Simulation summary

Compound  Symmetry  System  Method  Remark  ⁷³Ge Fermi contact hyperfine interaction [MHz]  b(⁷³Ge) (hyperfine tensor with A∥ = a + 2b) [MHz]
diamond-cubic germanium  -  Co at a substitutional site (Co_Ge), at the measured lattice, charge -1, spin 1, about C3v symmetry, nucleus: Ge with 4 Ge at 2.44 to 2.45 Å, 6.18 Å from the atom with the most spin, mean of 6 alike  DD-PBE0 on HSE06 geometries  a mean over unlike nuclei or directions; sensitive to the k-mesh; the isotropic part lacks core polarization  -5.79  -0.34
α-quartz GeO2  P3121  F on O's site next to Y on Ge's site, charge +1, spin 1/2, about C1 symmetry, nucleus: Ge with 4 O at 1.71 to 1.77 Å, 4.03 Å from the atom with the most spin  r2SCAN on HSE06 geometries  the isotropic part lacks core polarization  1.92  -0.08
zinc-blende SiGe  F-43m  Sn on Ge's site next to a vacancy of Si, an ordered alloy, charge -1, spin 1/2, about Cs symmetry, nucleus: Ge with 3 Si at 2.40 to 2.46 Å and 1 Sn at 2.94 Å, 3.75 Å from the atom with the most spin  PBEsol on HSE06 geometries  sensitive to the k-mesh; rough, as it's sensitive to the k-mesh; the isotropic part lacks core polarization  11.1  0.60
monoclinic zirconia  No. 14  Ge–Cl complex (Ge_Zr–Cl_O), charge 0, spin 1/2, on the O site with 3 Zr at a mean 2.09 Å, about C1 symmetry, nucleus: Ge with 4 O at 1.82 to 2.16 Å and 1 Cl at 2.43 Å, part of the defect and with the most spin  r2SCAN on HSE06 geometries  this charge is never the stable one; the isotropic part lacks core polarization  -1079  -11.5